α-cristobalite SiO2(101) with 4.9 single silanols per nm², band of the skeletal bend at N bonded to two C, Hf and Mg (mixed with the Hf-N stretch of N bonded to two C, Hf and Mg; one mode per cell) at the reacting site after the step Mg-O-H* + Hf(NMe2)4 → Mg-O-Hf(NMe2)3* + HNMe2 (earlier: MgCp2 binds at O-H and loses Cp as CpH, then H2O replaces the grafted group's Cp with OH, releasing CpH), 1.6 nm² cell
functional: rev-vdW-DF2
remark: such values missed their lab check in r2SCAN+rVV10; the product may have lower forms
wave number (harmonic): 478 1/cm

(001) face of silicon (2×1 structure, rest of the surface covered with H), band of the rock of GeH3 bonded to Ge (2 modes per cell) at the reacting site after the step Ge2H6(g) → Ge2H5* + H* (at the two atoms of one dimer (bare Ge and bare Ge)), slab model with a cell area of 2.4 nm²
functional: r²SCAN+rVV10
remark: the product may have lower forms
harmonic vibrational frequency (intensity-weighted average): 456 1/cm
harmonic wavenumber ν̃ of the deuterated analogue (D instead of H): 335 1/cm